harmonic transition-state theory on optB88-vdW//rev-vdW-DF2 run on CHCH2CHC* → CCH2CHC* + H* on Rh(211) (remark: the same calculation in rev-vdW-DF2 missed its lab check on barriers) finished: log10(k_1/s⁻¹), forward step, T = 200 °C = 8.0, log10(k_1/s⁻¹), forward step, T = 300 °C = 9.0, log10(k_1/s⁻¹), forward step, T = 400 °C = 9.6, lg(k_rev/s⁻¹) at 300 °C, site-normalised, unit coverages = 5.4
harmonic transition-state theory on r²SCAN+rVV10//rev-vdW-DF2 run on surface decomposition of SiH2CH3* to SiHCH3* + H* on the Si termination of tetragonal-phase WSi2(112) (remark: the same calculation in rev-vdW-DF2 missed its lab check on barriers; the saddle has no imaginary mode on a rigid slab) finished: log10(k_1/s⁻¹), forward step, T = 200 °C = 10.4, log10(k_1/s⁻¹), forward step, T = 300 °C = 10.6, log10(k_1/s⁻¹), forward step, T = 400 °C = 10.8, lg(k_rev/s⁻¹) at 300 °C, site-normalised, unit coverages = 6.7
harmonic transition-state theory on optB88-vdW//rev-vdW-DF2 run on surface reaction CH2NH* → CHNH* + H* on the Al-terminated γ-TiAl(110) surface (remark: the same calculation in rev-vdW-DF2 missed its lab check on barriers) finished: log10(k_1/s⁻¹), forward step, T = 200 °C = 11.1, log10(k_1/s⁻¹), forward step, T = 300 °C = 11.5, log10(k_1/s⁻¹), forward step, T = 400 °C = 11.7, lg(k_rev/s⁻¹) at 300 °C, site-normalised, unit coverages = 6.8, log10 of the fraction of gas-phase collisions with the surface that lead to reaction at 300 °C = 0.0
harmonic transition-state theory on rev-vdW-DF2 run on the reaction CH2CC* → CHCC* + H* on Al/Co-terminated CoAl(110) (remark: this method missed its lab check on barriers) finished: log10(k_1/s⁻¹), forward step, T = 200 °C = 4.7, log10(k_1/s⁻¹), forward step, T = 300 °C = 6.0, log10(k_1/s⁻¹), forward step, T = 400 °C = 6.9, lg(k_rev/s⁻¹) at 300 °C, site-normalised, unit coverages = 5.7
harmonic transition-state theory on r²SCAN+rVV10//rev-vdW-DF2 run on the reaction Al(CH3CH(CH2)CH3)F2* → Al(CH3CH(CH2)CH3)F* + F* on Al-terminated RuAl(100) (remark: the same calculation in rev-vdW-DF2 missed its lab check on barriers) finished: log10(k_1/s⁻¹), forward step, T = 200 °C = -0.5, log10(k_1/s⁻¹), forward step, T = 300 °C = 1.8, log10(k_1/s⁻¹), forward step, T = 400 °C = 3.5, lg(k_rev/s⁻¹) at 300 °C, site-normalised, unit coverages = 10.3, log10 of the fraction of gas-phase collisions with the surface that lead to reaction at 300 °C = 0.0
harmonic transition-state theory on RPBE//rev-vdW-DF2 run on the reaction CH3NH* → CH3* + NH* on Si-terminated IrSi(011) (axes b < a < c) finished: log10(k_1/s⁻¹), forward step, T = 200 °C = -16.3, log10(k_1/s⁻¹), forward step, T = 300 °C = -11.2, log10(k_1/s⁻¹), forward step, T = 400 °C = -7.6, lg(k_rev/s⁻¹) at 300 °C, site-normalised, unit coverages = -7.3
harmonic transition-state theory on r²SCAN+rVV10//rev-vdW-DF2 run on reaction Mo(CH2CHCH2)Cp(CO)2* → Mo(CH2CHCH)Cp(CO)2* + H* on Mo(110) precovered with 11.4 H per nm², supercell area of 1.75 nm² (remark: the same calculation in rev-vdW-DF2 missed its lab check on clean surfaces' barriers; an adsorbed state may be short-lived; may be too fast, as any rise to the separated fragments isn't counted) finished: log10(k_1/s⁻¹), forward step, T = 200 °C = 9.2, log10(k_1/s⁻¹), forward step, T = 300 °C = 9.9, log10(k_1/s⁻¹), forward step, T = 400 °C = 10.4
harmonic transition-state theory on RPBE//rev-vdW-DF2 run on the reaction SiH3SiH2* → SiH3* + SiH2* on Si-terminated Mo5Si3(110) finished: log10(k_1/s⁻¹), forward step, T = 200 °C = 4.3, log10(k_1/s⁻¹), forward step, T = 300 °C = 5.5, log10(k_1/s⁻¹), forward step, T = 400 °C = 6.4, lg(k_rev/s⁻¹) at 300 °C, site-normalised, unit coverages = 1.9
harmonic transition-state theory on optB88-vdW//rev-vdW-DF2 run on the reaction CH2* → CH* + H* on Si-terminated tetragonal MoSi2(112) (remark: the same calculation in rev-vdW-DF2 missed its lab check on barriers) finished: log10(k_1/s⁻¹), forward step, T = 200 °C = 6.1, log10(k_1/s⁻¹), forward step, T = 300 °C = 7.3, log10(k_1/s⁻¹), forward step, T = 400 °C = 8.2
harmonic transition-state theory on rev-vdW-DF2 run on decomposition SiHCl2* → SiHCl* + Cl* over Si-terminated PtSi(011), indexed with b < a < c (remark: this method missed its lab check on barriers; no saddle was found on the path) finished: log10(k_1/s⁻¹), forward step, T = 200 °C = 10.1, log10(k_1/s⁻¹), forward step, T = 300 °C = 10.7, log10(k_1/s⁻¹), forward step, T = 400 °C = 11.1, lg(k_rev/s⁻¹) at 300 °C, site-normalised, unit coverages = 7.8
harmonic transition-state theory on r²SCAN+rVV10//rev-vdW-DF2 run on the reaction Al(acac)(CH3)* → Al(CH3)* + acac* on Co(0001), acac: acetylacetonate (remark: the same calculation in rev-vdW-DF2 missed its lab check on barriers) finished: log10(k_1/s⁻¹), forward step, T = 200 °C = 4.0, log10(k_1/s⁻¹), forward step, T = 300 °C = 5.6, log10(k_1/s⁻¹), forward step, T = 400 °C = 6.8, lg(k_rev/s⁻¹) at 300 °C, site-normalised, unit coverages = 9.4
harmonic transition-state theory on optB88-vdW//rev-vdW-DF2 run on elementary step CH3NC(CH3)NCH2* + O* → CH3NC(CH3)NCH* + OH* on Ru(10-11) (remark: the same calculation in rev-vdW-DF2 missed its lab check on barriers) finished: log10 of the forward reaction rate per site in s⁻¹ at unit coverages and 200 °C = 0.2, log10 of the forward reaction rate per site in s⁻¹ at unit coverages and 300 °C = 2.5, log10 of the forward reaction rate per site in s⁻¹ at unit coverages and 400 °C = 4.1, lg(k_rev/s⁻¹) at 300 °C, site-normalised, unit coverages = 3.0
harmonic transition-state theory on RPBE//rev-vdW-DF2 run on IrCl(CO)2* → Ir(CO)2* + Cl* on Ir(111) finished: log10(k_1/s⁻¹), forward step, T = 200 °C = 10.9, log10(k_1/s⁻¹), forward step, T = 300 °C = 11.3, log10(k_1/s⁻¹), forward step, T = 400 °C = 11.7, lg(k_rev/s⁻¹) at 300 °C, site-normalised, unit coverages = 10.9
harmonic transition-state theory on optB88-vdW//rev-vdW-DF2 run on elementary step H2* + Br* → HBr* + H* on Al3Sc(111) with mixed Al/Sc termination (remark: the same calculation in rev-vdW-DF2 missed its lab check on barriers) finished: log10 of the forward reaction rate per site in s⁻¹ at unit coverages and 200 °C = -1.4, log10 of the forward reaction rate per site in s⁻¹ at unit coverages and 300 °C = 1.1, log10 of the forward reaction rate per site in s⁻¹ at unit coverages and 400 °C = 2.9, lg(k_rev/s⁻¹) at 300 °C, site-normalised, unit coverages = 12.4
harmonic transition-state theory on rev-vdW-DF2 run on the reaction Al(CH2CHCH2)* → Al* + CH2CHCH2* on Al/Ni-terminated NiAl(110) (remark: this method missed its lab check on barriers; the saddle has no imaginary mode on a rigid slab) finished: log10(k_1/s⁻¹), forward step, T = 200 °C = 0.0, log10(k_1/s⁻¹), forward step, T = 300 °C = 2.0, log10(k_1/s⁻¹), forward step, T = 400 °C = 3.5, lg(k_rev/s⁻¹) at 300 °C, site-normalised, unit coverages = 9.4
harmonic transition-state theory on RPBE//rev-vdW-DF2 run on elementary step IrCl(CO)* → IrCl* + CO* on IrAl(110) with mixed Al/Ir termination finished: log10(k_1/s⁻¹), forward step, T = 200 °C = 0.9, log10(k_1/s⁻¹), forward step, T = 300 °C = 3.0, log10(k_1/s⁻¹), forward step, T = 400 °C = 4.4, lg(k_rev/s⁻¹) at 300 °C, site-normalised, unit coverages = 0.9
harmonic transition-state theory on r²SCAN+rVV10//rev-vdW-DF2 run on TaCl5* + AlH2* → TaCl4* + AlH2Cl* step on the (110) surface of Al3Ta with Al termination (remark: the same calculation in rev-vdW-DF2 missed its lab check on barriers) finished: log10 of the forward reaction rate per site in s⁻¹ at unit coverages and 200 °C = 12.0, log10 of the forward reaction rate per site in s⁻¹ at unit coverages and 300 °C = 12.0, log10 of the forward reaction rate per site in s⁻¹ at unit coverages and 400 °C = 12.1
harmonic transition-state theory on r²SCAN+rVV10//rev-vdW-DF2 run on C2H2* → CHC* + H* step on ruthenium/silicon-terminated CsCl-type RuSi(110) (remark: the same calculation in rev-vdW-DF2 missed its lab check on barriers) finished: log10(k_1/s⁻¹), forward step, T = 200 °C = 1.3, log10(k_1/s⁻¹), forward step, T = 300 °C = 3.5, log10(k_1/s⁻¹), forward step, T = 400 °C = 5.0, lg(k_rev/s⁻¹) at 300 °C, site-normalised, unit coverages = 5.0, log10 of the fraction of gas-phase collisions with the surface that lead to reaction at 300 °C = 0.0
harmonic transition-state theory on RPBE//rev-vdW-DF2 run on the reaction SiClI* → SiCl* + I* on Si-terminated TaSi2(10-12) finished: log10(k_1/s⁻¹), forward step, T = 200 °C = 11.9, log10(k_1/s⁻¹), forward step, T = 300 °C = 12.1, log10(k_1/s⁻¹), forward step, T = 400 °C = 12.1
harmonic transition-state theory on optB88-vdW//rev-vdW-DF2 run on Mo(H2O)(NH)* → Mo(NH)* + H2O* on the Mo/N-terminated β-Mo2N(001) surface (remark: the same calculation in rev-vdW-DF2 missed its lab check on barriers) finished: log10(k_1/s⁻¹), forward step, T = 200 °C = 7.3, log10(k_1/s⁻¹), forward step, T = 300 °C = 8.2, log10(k_1/s⁻¹), forward step, T = 400 °C = 8.9
harmonic transition-state theory on rev-vdW-DF2 run on HCN* → CH* + N* on W(110) (remark: this method missed its lab check on barriers) finished: log10(k_1/s⁻¹), forward step, T = 200 °C = 3.3, log10(k_1/s⁻¹), forward step, T = 300 °C = 5.0, log10(k_1/s⁻¹), forward step, T = 400 °C = 6.3, lg(k_rev/s⁻¹) at 300 °C, site-normalised, unit coverages = -2.7, log10 of the fraction of gas-phase collisions with the surface that lead to reaction at 300 °C = 0.0
harmonic transition-state theory on optB88-vdW//rev-vdW-DF2 run on elementary step CH3N* → CH3* + N* on the Ni-terminated (100) surface of δ-Ni2Si (axes b < a < c) (remark: the same calculation in rev-vdW-DF2 missed its lab check on barriers) finished: log10(k_1/s⁻¹), forward step, T = 200 °C = -1.8, log10(k_1/s⁻¹), forward step, T = 300 °C = 0.9, log10(k_1/s⁻¹), forward step, T = 400 °C = 2.7, lg(k_rev/s⁻¹) at 300 °C, site-normalised, unit coverages = 4.1
harmonic transition-state theory on r²SCAN+rVV10//rev-vdW-DF2 run on reaction AlH3(N(CH3)3)* → AlH3* + N(CH3)3* on Al-terminated θ-CuAl2(001) precovered with 1.1 dmap per nm², 1.83 nm² cell, dmap: 1-dimethylamino-2-propoxide (remark: the same calculation in rev-vdW-DF2 missed its lab check on clean surfaces' barriers; the surface itself rearranges; no saddle was found on the path; may be too fast, as any rise to the separated fragments isn't counted) finished: log10(k_1/s⁻¹), forward step, T = 200 °C = 7.2, log10(k_1/s⁻¹), forward step, T = 300 °C = 8.6, log10(k_1/s⁻¹), forward step, T = 400 °C = 9.6, log10 γ (reaction probability per gas-phase collision with the surface, no blocking by the layer, 300 °C) = 0.0
harmonic transition-state theory on rev-vdW-DF2 run on cyclo[C(CH2CH3)(O)CHCHCHCH]* → EtCp* + O* on Ni(111) (remark: this method missed its lab check on barriers) finished: log10(k_1/s⁻¹), forward step, T = 200 °C = 9.9, log10(k_1/s⁻¹), forward step, T = 300 °C = 10.5, log10(k_1/s⁻¹), forward step, T = 400 °C = 11.0, lg(k_rev/s⁻¹) at 300 °C, site-normalised, unit coverages = 0.8